Benchmark for EuBr3 (Cmcm)

Formation energy
- calculated, r2SCAN+rVV10: -1.846 eV/atom
- calculated, r2SCAN: -1.832 eV/atom
- experiment: -753.1 kJ/mol, or -1.951 eV/atom (formation enthalpy, orthorhombic, 298.15 K)
- experiment: -799 kJ/mol, or -2.07 eV/atom (formation enthalpy)
- experiment: -779 kJ/mol, or -2.02 eV/atom (formation enthalpy, 298 K)

Density
- calculated, r2SCAN+rVV10: 5.51 g/cm³
- calculated, rev-vdW-DF2: 5.564 g/cm³
- calculated, r2SCAN: 5.2 g/cm³
- experiment: 5.4 g/cm³ (orthorhombic)